monoclinic Pd6B [C2/c] was studied in DFT-r2SCAN, where its plasma frequency equals 5.18 eV, its Fermi velocity vF (rms) equals 5.08 ×10⁵ m/s, its product of electrical resistivity ρ and carrier mean free path λ equals 11.7 ×10⁻¹⁶ Ω m², its lowest plasma frequency ωp equals 4.96 eV, its highest plasma frequency ωp in any direction equals 5.32 eV and its resistivity–mean free path product along the best axis equals 11.2 ×10⁻¹⁶ Ω m².

Within DFT-r2SCAN, orthorhombic Rh2IrPt2 [Immm] is found to have a plasma frequency of 7.27 eV, a Fermi velocity vF (rms) of 4.74 ×10⁵ m/s, a product of electrical resistivity ρ and carrier mean free path λ of 4.83 ×10⁻¹⁶ Ω m², a lowest plasma frequency ωp of 6.62 eV, a highest plasma frequency ωp in any direction of 7.71 eV and a resistivity–mean free path product along the best axis of 4.36 ×10⁻¹⁶ Ω m².

Ti5AuGa2 [I4/mcm] was studied in DFT-r2SCAN, where its plasma frequency equals 1.68 eV, its Fermi velocity vF (rms) equals 1.68 ×10⁵ m/s, its product of electrical resistivity ρ and carrier mean free path λ equals 31.3 ×10⁻¹⁶ Ω m², its lowest plasma frequency ωp equals 1.48 eV, its highest plasma frequency ωp in any direction equals 1.76 eV and its resistivity–mean free path product along the best axis equals 28.5 ×10⁻¹⁶ Ω m².

Within DFT-r2SCAN, SrAl7 [Fm-3m] is found to have a plasma frequency of 6.89 eV, a Fermi velocity vF (rms) of 10.8 ×10⁵ m/s and a product of electrical resistivity ρ and carrier mean free path λ of 12.3 ×10⁻¹⁶ Ω m².

PrNi4B [P6/mmm] was studied in DFT-r2SCAN, where its plasma frequency equals 3.49 eV, its Fermi velocity vF (rms) equals 4.06 ×10⁵ m/s, its product of electrical resistivity ρ and carrier mean free path λ equals 17.3 ×10⁻¹⁶ Ω m², its lowest plasma frequency ωp equals 2.58 eV, its highest plasma frequency ωp in any direction equals 4.81 eV and its resistivity–mean free path product along the best axis equals 9.48 ×10⁻¹⁶ Ω m².

Within DFT-r2SCAN, TiCu5Au6 [Immm] is found to have a plasma frequency of 4.10 eV, a Fermi velocity vF (rms) of 4.86 ×10⁵ m/s, a product of electrical resistivity ρ and carrier mean free path λ of 15.6 ×10⁻¹⁶ Ω m², a lowest plasma frequency ωp of 2.75 eV, a highest plasma frequency ωp in any direction of 4.92 eV and a resistivity–mean free path product along the best axis of 11.6 ×10⁻¹⁶ Ω m².

tetragonal Pd3Pt4Ge [I4/mmm] was studied in DFT-r2SCAN, where its plasma frequency equals 3.51 eV, its Fermi velocity vF (rms) equals 2.51 ×10⁵ m/s, its product of electrical resistivity ρ and carrier mean free path λ equals 12.1 ×10⁻¹⁶ Ω m², its lowest plasma frequency ωp equals 2.60 eV, its highest plasma frequency ωp in any direction equals 3.89 eV and its resistivity–mean free path product along the best axis equals 9.86 ×10⁻¹⁶ Ω m².

monoclinic K2UPuTe4 [P2/m] was studied in r²SCAN+rVV10, where its plasma frequency equals 0.58 eV, its Fermi velocity vF (rms) equals 1.27 ×10⁵ m/s, its product of electrical resistivity ρ and carrier mean free path λ equals 233 ×10⁻¹⁶ Ω m², its lowest plasma frequency ωp equals 0.05 eV, its highest plasma frequency ωp in any direction equals 0.98 eV and its resistivity–mean free path product along the best axis equals 94.7 ×10⁻¹⁶ Ω m².

monoclinic La4BiTe2S [P2/m] was studied in r²SCAN+rVV10, where its plasma frequency equals 2.72 eV, its Fermi velocity vF (rms) equals 4.30 ×10⁵ m/s, its product of electrical resistivity ρ and carrier mean free path λ equals 30.3 ×10⁻¹⁶ Ω m², its lowest plasma frequency ωp equals 2.36 eV, its highest plasma frequency ωp in any direction equals 2.91 eV and its resistivity–mean free path product along the best axis equals 26.5 ×10⁻¹⁶ Ω m².

hexagonal YTaN2 [P63/mmc] was studied in DFT-r2SCAN, where its plasma frequency equals 0.93 eV, its Fermi velocity vF (rms) equals 4.10 ×10⁵ m/s, its product of electrical resistivity ρ and carrier mean free path λ equals 253 ×10⁻¹⁶ Ω m², its lowest plasma frequency ωp equals 0.87 eV, its highest plasma frequency ωp in any direction equals 0.96 eV and its resistivity–mean free path product along the best axis equals 238 ×10⁻¹⁶ Ω m².

Within DFT-r2SCAN, rhombohedral Hf3Co8Ga [R3m] is found to have a plasma frequency of 2.37 eV, a Fermi velocity vF (rms) of 1.78 ×10⁵ m/s, a product of electrical resistivity ρ and carrier mean free path λ of 19.2 ×10⁻¹⁶ Ω m², a lowest plasma frequency ωp of 2.34 eV, a highest plasma frequency ωp in any direction of 2.42 eV and a resistivity–mean free path product along the best axis of 18.9 ×10⁻¹⁶ Ω m².

cubic HfCr4Al [F-43m] was studied in DFT-r2SCAN, where its plasma frequency equals 2.07 eV, its Fermi velocity vF (rms) equals 1.50 ×10⁵ m/s and its product of electrical resistivity ρ and carrier mean free path λ equals 18.9 ×10⁻¹⁶ Ω m².

MoRhPd4 [P2/m] was studied in DFT-r2SCAN, where its plasma frequency equals 5.05 eV, its Fermi velocity vF (rms) equals 4.03 ×10⁵ m/s, its product of electrical resistivity ρ and carrier mean free path λ equals 8.80 ×10⁻¹⁶ Ω m², its lowest plasma frequency ωp equals 3.57 eV, its highest plasma frequency ωp in any direction equals 6.32 eV and its resistivity–mean free path product along the best axis equals 5.84 ×10⁻¹⁶ Ω m².

orthorhombic Pu3Co [Cmcm] was studied in DFT-r2SCAN, where its plasma frequency equals 1.41 eV, its Fermi velocity vF (rms) equals 1.07 ×10⁵ m/s, its product of electrical resistivity ρ and carrier mean free path λ equals 30.8 ×10⁻¹⁶ Ω m², its lowest plasma frequency ωp equals 1.23 eV, its highest plasma frequency ωp in any direction equals 1.64 eV and its resistivity–mean free path product along the best axis equals 24.1 ×10⁻¹⁶ Ω m².

ZrNbCr4 [F-43m] was studied in DFT-r2SCAN, where its plasma frequency equals 4.41 eV, its Fermi velocity vF (rms) equals 4.41 ×10⁵ m/s and its product of electrical resistivity ρ and carrier mean free path λ equals 11.5 ×10⁻¹⁶ Ω m².

Ca5MgZn4 [P4/mmm] was studied in DFT-r2SCAN, where its plasma frequency equals 5.42 eV, its Fermi velocity vF (rms) equals 6.97 ×10⁵ m/s, its product of electrical resistivity ρ and carrier mean free path λ equals 12.6 ×10⁻¹⁶ Ω m², its lowest plasma frequency ωp equals 5.38 eV, its highest plasma frequency ωp in any direction equals 5.49 eV and its resistivity–mean free path product along the best axis equals 12.2 ×10⁻¹⁶ Ω m².

orthorhombic ScPdAl4 [Cmcm] was studied in DFT-r2SCAN, where its plasma frequency equals 4.03 eV, its Fermi velocity vF (rms) equals 6.01 ×10⁵ m/s, its product of electrical resistivity ρ and carrier mean free path λ equals 19.5 ×10⁻¹⁶ Ω m², its lowest plasma frequency ωp equals 2.58 eV, its highest plasma frequency ωp in any direction equals 5.09 eV and its resistivity–mean free path product along the best axis equals 12.5 ×10⁻¹⁶ Ω m².

hexagonal TmNiIn [P-62m] was studied in DFT-r2SCAN, where its plasma frequency equals 3.86 eV, its Fermi velocity vF (rms) equals 3.65 ×10⁵ m/s, its product of electrical resistivity ρ and carrier mean free path λ equals 14.1 ×10⁻¹⁶ Ω m², its lowest plasma frequency ωp equals 3.09 eV, its highest plasma frequency ωp in any direction equals 5.07 eV and its resistivity–mean free path product along the best axis equals 8.75 ×10⁻¹⁶ Ω m².

Within DFT-r2SCAN, Zr3S4 [Cmmm] is found to have a plasma frequency of 5.01 eV, a Fermi velocity vF (rms) of 6.24 ×10⁵ m/s, a product of electrical resistivity ρ and carrier mean free path λ of 13.4 ×10⁻¹⁶ Ω m², a lowest plasma frequency ωp of 4.54 eV, a highest plasma frequency ωp in any direction of 5.75 eV and a resistivity–mean free path product along the best axis of 10.8 ×10⁻¹⁶ Ω m².

Within DFT-r2SCAN, LaPd3Ga4 [P4/mmm] is found to have a plasma frequency of 5.69 eV, a Fermi velocity vF (rms) of 6.92 ×10⁵ m/s, a product of electrical resistivity ρ and carrier mean free path λ of 11.0 ×10⁻¹⁶ Ω m², a lowest plasma frequency ωp of 3.89 eV, a highest plasma frequency ωp in any direction of 6.40 eV and a resistivity–mean free path product along the best axis of 8.86 ×10⁻¹⁶ Ω m².

tetragonal HfAg [P4/nmm] was studied in DFT-r2SCAN, where its plasma frequency equals 4.38 eV, its Fermi velocity vF (rms) equals 5.15 ×10⁵ m/s, its product of electrical resistivity ρ and carrier mean free path λ equals 13.9 ×10⁻¹⁶ Ω m², its lowest plasma frequency ωp equals 3.74 eV, its highest plasma frequency ωp in any direction equals 4.67 eV and its resistivity–mean free path product along the best axis equals 12.2 ×10⁻¹⁶ Ω m².

orthorhombic ScPd6Zn5 [Cmmm] was studied in DFT-r2SCAN, where its plasma frequency equals 5.10 eV, its Fermi velocity vF (rms) equals 7.16 ×10⁵ m/s, its product of electrical resistivity ρ and carrier mean free path λ equals 14.4 ×10⁻¹⁶ Ω m², its lowest plasma frequency ωp equals 4.02 eV, its highest plasma frequency ωp in any direction equals 6.55 eV and its resistivity–mean free path product along the best axis equals 9.31 ×10⁻¹⁶ Ω m².

Within DFT-r2SCAN, cubic MnFeCoAl [F-43m] is found to have a plasma frequency of 3.31 eV, a Fermi velocity vF (rms) of 2.91 ×10⁵ m/s, a product of electrical resistivity ρ and carrier mean free path λ of 14.2 ×10⁻¹⁶ Ω m² and a spin polarization of the current of 97 %.

ScPdGa4 [Cmcm] was studied in DFT-r2SCAN, where its plasma frequency equals 4.29 eV, its Fermi velocity vF (rms) equals 6.83 ×10⁵ m/s, its product of electrical resistivity ρ and carrier mean free path λ equals 19.2 ×10⁻¹⁶ Ω m², its lowest plasma frequency ωp equals 3.28 eV, its highest plasma frequency ωp in any direction equals 5.39 eV and its resistivity–mean free path product along the best axis equals 12.3 ×10⁻¹⁶ Ω m².

Within DFT-r2SCAN, trigonal PtAs [P-3m1] is found to have a plasma frequency of 6.84 eV, a Fermi velocity vF (rms) of 9.83 ×10⁵ m/s, a product of electrical resistivity ρ and carrier mean free path λ of 10.8 ×10⁻¹⁶ Ω m², a lowest plasma frequency ωp of 5.65 eV, a highest plasma frequency ωp in any direction of 7.37 eV and a resistivity–mean free path product along the best axis of 9.38 ×10⁻¹⁶ Ω m².

triclinic Y4B3C4 [P-1] was studied in DFT-r2SCAN, where its plasma frequency equals 3.17 eV, its Fermi velocity vF (rms) equals 5.63 ×10⁵ m/s, its product of electrical resistivity ρ and carrier mean free path λ equals 28.9 ×10⁻¹⁶ Ω m², its lowest plasma frequency ωp equals 1.94 eV, its highest plasma frequency ωp in any direction equals 3.77 eV and its resistivity–mean free path product along the best axis equals 21.4 ×10⁻¹⁶ Ω m².

orthorhombic La2Co3 [Cmce] was studied in DFT-r2SCAN, where its plasma frequency equals 2.20 eV, its Fermi velocity vF (rms) equals 2.32 ×10⁵ m/s, its product of electrical resistivity ρ and carrier mean free path λ equals 25.3 ×10⁻¹⁶ Ω m², its lowest plasma frequency ωp equals 1.30 eV, its highest plasma frequency ωp in any direction equals 2.61 eV and its resistivity–mean free path product along the best axis equals 18.6 ×10⁻¹⁶ Ω m².

tetragonal SrMgRhGe2 [I-4m2] was studied in DFT-r2SCAN, where its plasma frequency equals 3.97 eV, its Fermi velocity vF (rms) equals 4.34 ×10⁵ m/s, its product of electrical resistivity ρ and carrier mean free path λ equals 14.8 ×10⁻¹⁶ Ω m², its lowest plasma frequency ωp equals 3.95 eV, its highest plasma frequency ωp in any direction equals 4.02 eV and its resistivity–mean free path product along the best axis equals 14.2 ×10⁻¹⁶ Ω m².

Within DFT-r2SCAN, tetragonal CuAg3Zn12 [P4/mmm] is found to have a plasma frequency of 8.55 eV, a Fermi velocity vF (rms) of 12.8 ×10⁵ m/s, a product of electrical resistivity ρ and carrier mean free path λ of 9.34 ×10⁻¹⁶ Ω m², a lowest plasma frequency ωp of 8.33 eV, a highest plasma frequency ωp in any direction of 8.66 eV and a resistivity–mean free path product along the best axis of 9.07 ×10⁻¹⁶ Ω m².

Within r²SCAN+rVV10, monoclinic HgIn3F3 [P21/m] is found to have a plasma frequency of 1.74 eV, a Fermi velocity vF (rms) of 2.85 ×10⁵ m/s, a product of electrical resistivity ρ and carrier mean free path λ of 54.7 ×10⁻¹⁶ Ω m², a lowest plasma frequency ωp of 0.95 eV, a highest plasma frequency ωp in any direction of 2.47 eV and a resistivity–mean free path product along the best axis of 33.4 ×10⁻¹⁶ Ω m².

Within DFT-r2SCAN, tetragonal BaSr2CaAg [P4/mmm] is found to have a plasma frequency of 2.63 eV, a Fermi velocity vF (rms) of 4.14 ×10⁵ m/s, a product of electrical resistivity ρ and carrier mean free path λ of 31.6 ×10⁻¹⁶ Ω m², a lowest plasma frequency ωp of 2.61 eV, a highest plasma frequency ωp in any direction of 2.65 eV and a resistivity–mean free path product along the best axis of 31.5 ×10⁻¹⁶ Ω m².

trigonal Ta3C2 [P-3m1] was studied in DFT-r2SCAN, where its plasma frequency equals 2.66 eV, its Fermi velocity vF (rms) equals 3.54 ×10⁵ m/s, its product of electrical resistivity ρ and carrier mean free path λ equals 28.7 ×10⁻¹⁶ Ω m², its lowest plasma frequency ωp equals 1.44 eV, its highest plasma frequency ωp in any direction equals 3.09 eV and its resistivity–mean free path product along the best axis equals 21.9 ×10⁻¹⁶ Ω m².